## gaseous OsBr4, name: osmium tetrabromide
ωB97X-D3(BJ) results
remark: a ground state's spin is unsure
Hirshfeld charge of the osmium atom: 0.25 e
q_Hirshfeld per Br atom: -0.06 e

## gaseous OsOF2⁺, doublet, cation of: difluorooxoosmium
ωB97X-D3(BJ) results
Hirshfeld charge of the osmium atom: 1.05 e
Hirshfeld charge of the oxygen atom: 0.02 e
q_Hirshfeld per F atom: -0.04 e
Hirshfeld ρ_s(Os): 0.85
Hirshfeld ρ_s(O): -0.08
unpaired spin population on each fluorine from Hirshfeld analysis: 0.12